{"compound": "a-Al2O3 with a surface OH coverage of 7.2 per nm²", "system": "reaction [C4H9O3P]H* + Ru(EtCp)2 → [C4H9O3P]Ru(EtCp)* + EtCpH (Ru(EtCp)2 = bis(ethylcyclopentadienyl)ruthenium) at a full inhibitor layer of butylphosphonic acid (bound by BuPO3H2 + OH* → PC4H10O3* + H2O; 5.4 per nm²), less one molecule per cell,, 1.11 nm² cell", "method": "optB88-vdW//r²SCAN+rVV10", "remark": "not checked against measurements; one patch of a glass that a learned potential made; the reference layer relaxed to a lower form; the slab has a lower form", "transition-state level, with the zero of energy at the separated reactants [eV]": 1.13, "surface reaction barrier starting from the adsorbed state [eV]": 2.26, "ΔE, separated reactants → adsorbed products [eV]": 0.34, "overall energy change of reaction from isolated reactants to isolated products [eV]": 1.15}
{"compound": "Si", "system": "Ni_Si, charge -2, spin 1, about C3v symmetry, nucleus: Si with 4 Si at 2.36 to 2.37 Å, 3.8 Å from the atom with the most spin, mean of 6 alike", "method": "DFT-HSE06", "remark": "the isotropic part lacks core polarization", "²⁹Si principal hyperfine coupling constant (smallest in magnitude) [MHz]": -12.0, "²⁹Si principal hyperfine coupling constant (intermediate in magnitude) [MHz]": -12.6, "largest-magnitude principal component of A(²⁹Si) [MHz]": -16.6}